DFT results

optB88-vdW//rev-vdW-DF2 gives the reaction TiCpCl3(g) + 2 SiHCl3(g) + 2 H2(g) → TiSi(s) + SiCl4(g) + CpH(g) + 5 HCl(g) (remark: this method missed its lab check, putting depositions too far uphill) an electronic reaction energy of 5.22 eV, a reaction free energy with each gas at 1 bar (200 °C) of 3.96 eV, a reaction free energy with each gas at 1 bar (300 °C) of 3.70 eV and a reaction free energy with each gas at 1 bar (400 °C) of 3.44 eV. ωB97M-V//r²SCAN+rVV10 gives the reaction H* + H* → H2(g) (recombinative desorption) at two bonded surface atoms (Ga-H and As-H) on otherwise uncovered (110) GaAs at a lateral lattice strain of +3.0% (A = 1.44 nm² per surface cell) (remark: r2SCAN+rVV10 missed its lab check on barriers; a higher saddle may lie on the way) an activation barrier of 1.67 eV and a reverse barrier (from the adsorbed products) of 1.51 eV. B2GP-PLYP-D3(BJ)//ωB97X-D3(BJ) predicts that the gas-phase dissociative ionization e⁻ + SeCl(NEt2) → Se(NEt2)⁺ + Cl + 2 e⁻ (remark: not checked against measurements) has a thermochemical threshold energy at 0 K of 9.88 eV. r²SCAN ΔSCF on r²SCAN+rVV10 geometries predicts that a C atom (bonded to O and 2 C; one of 2 alike) of intact adsorbed acetylacetone (enol) on AlN(0001) with 3/4 ML of F (1 ML = one per top-layer Al atom) (1.00 nm⁻² coverage) (remark: its lab check passed, but had no case like this; the slab has an unscreened polarization field; the slab's own field lowers the top's lines by roughly 0.55 eV against the substrate's; a bond of the surface opens; less sure, as electrons probably drifted into a level that the hole pulls down) has a core-level C 1s binding energy (from the vacuum level of the adsorbate-free surface, calibrated to one measured line) of 293.71 eV. r²SCAN ΔSCF on r²SCAN+rVV10 geometries gives a surface O atom (bonded to H and 2 Ti; 1.2 Å below the adsorbate-free surface's top heavy atom) beside intact adsorbed MoF6 on hydroxylated anatase TiO2(001) slab with 4.7 terminally bound OH per nm² of surface (0.78 nm⁻² coverage) (remark: its lab check passed, but had no case like this; the real surface's full reconstruction is left out; at best metastable, as a reacted form is lower) a core-level O 1s binding energy (from the vacuum level of the adsorbate-free surface, calibrated to one measured line) of 537.18 eV, a core-level O 1s binding-energy shift (relative to the substrate's own line) of 1.53 eV, an initial-state part of the O 1s shift (relative to the substrate's own line) of 0.41 eV and a final-state (screening) part of the O 1s shift (relative to the substrate's own line) of 1.12 eV. HSE06 on r²SCAN geometries gives an O atom (bonded to 4 In; 1.92 Å from the defect) at interstitial H (charge +1; as a hydroxyl; nearest metals In at 2.6 Å, In at 2.7 Å, In at 2.8 Å, In at 2.9 Å and In at 2.9 Å) in amorphous In2O3 (remark: such values missed their lab check; a learned potential made the glass) a quadrupole coupling C_Q of ¹⁷O of -2.31 MHz. r2SCAN gives an O atom (neighbours Ga at 1.90 Å (which has 4 O), Ga at 1.94 Å (3 O), Zn at 2.09 Å (4 O), In at 2.12 Å (6 O); 2.84 Å from the defect) at an O vacancy holding one H (charge -1; as H on metal; the missing O was bonded to 1 In, 1 Ga and 1 Zn; nearest metals In at 1.7 Å, Ga at 1.8 Å, Ga at 2.7 Å, Ga at 3.1 Å and In at 3.7 Å) in a-InGaZnO (In:Ga:Zn = 3:2:1) (remark: such values missed their lab check; a learned potential made the glass; metals trap two of the electrons, and in HSE06 such forms are almost never as stable as charge +1; includes a lasting rearrangement of the glass; the sign means little, as η is near 1) a quadrupole coupling C_Q of ¹⁷O of 2.03 MHz and a field-gradient asymmetry η of 0.94. PBE0-D3(BJ)/SMD//B3LYP-D4 with no outer waters gives the aqueous half-reaction [WOCl(OH)3(H2O)]⁻ + H⁺ + e⁻ ⇌ [WCl(OH)4(H2O)]⁻ (remark: the same calculation in ωB97M-V/SMD missed its lab check; the method's mean absolute error on like measurements is 0.38 V) a standard reduction potential vs SHE of -0.92 V. HISS gives a C dangling bond (backed by three Si) with added NH2 near the interface of Al2O3 on 4H-SiC(0001) (1.1 Å deep in 4H-SiC, interface 2, C-face (000-1) 4H-SiC/Al2O3) (remark: one site in one model; shallow levels aren't counted; a lower structure may be missing; the passivant also bonds to other atoms; its depth differs with its charge) a stable charge across the gap of 4H-SiC of 0.00 e. RPBE//rev-vdW-DF2 predicts that the reaction CH3CH(CH3)NCCH2* → CH3C(CH3)NCCH2* + H* on Al/Cu-terminated η2-CuAl(001) (axes b < c < a) (remark: not checked against measurements) has a reaction energy (each species adsorbed separately) of 0.70 eV. PBEsol on rescaled r²SCAN geometries gives interstitial B in PtAl2 (Fm-3m) (most stable site, B takes a site of Pt and pushes that atom out, B next to 8 Al, host Pt displaced off the lattice sites, B taken from α-rhombohedral B) (remark: not checked against measurements; the lowest interstitial has a host atom off its site, which may take a high barrier to reach; in the undisturbed crystal it would dissolve less, bind to vacancies much more strongly and perhaps move faster) a solution energy (without zero-point energy) of 1.28 eV. r²SCAN+rVV10 predicts that α-quartz SiO2(10-10) with 7.6 vicinal silanols per nm², after replacing 2.3 OH per nm² by F (1.31 nm² cell) has a shift of the vacuum level from the unmodified surface (against the potential deep in the slab) of -0.05 eV. PBE0-D3(BJ)//ωB97X-D3(BJ) gives the gas-phase silylation RhCl3 + SiH2Cl2 → Rh(SiHCl2)Cl2 + HCl (remark: not checked against measurements; a ground state's spin is unsure) a reaction enthalpy at 298 K of -93.8 kJ/mol. ωB97M-V//r²SCAN+rVV10 predicts that the reaction HfH2* + F* + H2(g) → HfH3* + HF(g) at the added Hf atom (originally bonded to 6 F) on HfF4(100) with an extra HfF4 formula unit (surface area of 1.52 nm² per cell) (remark: not checked against measurements) has a reaction energy of the ligand's uptake of 1.97 eV. rev-vdW-DF2 gives cyclo[CCHCHCHCH] adsorbed on Si-terminated IrSi(011) (axes b < a < c) precovered with 15.3 Si per nm² (in-plane cell area 1.57 nm²) (remark: the surface itself rearranges; an adsorbed state may be short-lived; the layer is metastable) a shortest bond from adsorbate C to surface Si of 1.86 Å, a longest C-C bond length within the adsorbate of 1.50 Å and a longest C-H bond length within the adsorbate of 1.10 Å. r2SCAN gives monoclinic β-Ga2O3 (C2/m) with 1.11% of the O atoms replaced by Se (6.3×10²⁰ cm⁻³) (periodic neutral dopants, site beside 3 Ga (1 of them tetrahedral), r2SCAN lattice of the undoped material, SOC not included) (remark: not checked against measurements) a number of free carriers per dopant in the host's bands of 0.00. PBEsol on HSE06 geometries gives Mn on the La site in hexagonal La2O3 (P-3m1) (charge +1, spin 3/2, about Cs symmetry, nucleus: O with 1 Mn at 1.79 Å and 3 La at 2.55 to 2.70 Å, 1.79 Å from the atom with the most spin, mean of 2 alike) (remark: this charge is never the stable one) an isotropic ¹⁷O hyperfine coupling a of -3.68 MHz, an axial ¹⁷O hyperfine coupling b (A∥ = a + 2b) of 5.95 MHz, a quadrupole coupling eQVzz/h of ¹⁷O of -3.99 MHz and a net spin on the atom (in its Voronoi cell) of 0.111 electrons. rev-vdW-DF2//r²SCAN+rVV10 gives the etch step (*C)2(*CH)CH + HF(g) → (*C)(*CH)CHF + *CH (HF breaking the C-C back bond) on diamond(100)-(2×1), with one H on each dimer atom (1.01 nm² cell) (remark: not checked against measurements) an adsorption energy before reaction (negative if bound) of -0.10 eV and a reaction energy (from the separated reactants to the product) of 3.37 eV. r²SCAN+rVV10//rev-vdW-DF2 predicts that *IrF4 → *IrF3 + *F over Ir(100) (remark: this method puts whole depositions too far uphill) has a reaction energy (each species adsorbed separately) of -0.73 eV. PBEsol on HSE06 geometries gives Mg on the Ga site paired with Fe on the Ga site in β-Ga2O3 (C2/m) (charge +1, spin 3/2, on the Ga site with 6 O at a mean 2.00 Å and the Ga site with 6 O at a mean 2.00 Å, about C1 symmetry, nucleus: Ga with 6 O at 1.92 to 2.12 Å, 3.09 Å from the atom with the most spin) (remark: the ground state is unsure) a quadrupole coupling eQVzz/h of ⁶⁹Ga of 16.8 MHz and a net spin on the atom (in its Voronoi cell) of 0.003 electrons. r²SCAN+rVV10 gives the band of the C-C stretch of CH2 bonded to C and Ru (mixed with the umbrella of CH3 bonded to C; scissor of CH2 bonded to C and Ru; the higher in wavenumber of 2 such; one mode per cell) at the reacting site after the step Ru(dmbd)(CO)3 → Ru(dmbd)(CO)2* + CO (dmbd = 2,3-dimethylbutadiene) on β-Si3N4(0001) with 6.0 NH2 and 6.0 NH per nm² (1.5 nm² cell) (remark: the product may have lower forms) a mean length of the stretching bonds of 1.445 Å, a Cartesian force constant between the bond's two atoms (along the bond) of 26.1 eV/Å² and a share of the named motion in the band of 28 %. HSE06 predicts that Si on Hf's site next to Sr on Hf's site in monoclinic HfO2 (P21/c) (charge -1, spin 1/2, about C1 symmetry, nucleus: Sr with 7 O at 2.27 to 2.61 Å, part of the defect, 4.41 Å from the atom with the most spin) (remark: this charge is never the stable one; the sign means little, as η is near 1) has a quadrupole coupling eQVzz/h of ⁸⁷Sr of -96.9 MHz and a field-gradient asymmetry η of 0.97. r2SCAN gives (111) cleavage through a layer of substitutional Hf on Rh sites in Rh (Fm-3m) (1 Hf per 4 primitive in-plane unit cells (planar density 4.0 × 10¹⁴ cm⁻²), electrically neutral cell, fracture plane between layers initially 2.19 Å apart) (remark: not checked against measurements; r2SCAN probably overstates the clean faces' magnetism) a relaxed work of separation (both faces together) of 4.61 J/m². B3LYP-D4/C-PCM with no outer waters gives the water-solvated [TiF2(OH)(H2O)3] complex (doublet state, octahedral geometry) a highest harmonic wavenumber of 3838 cm-1.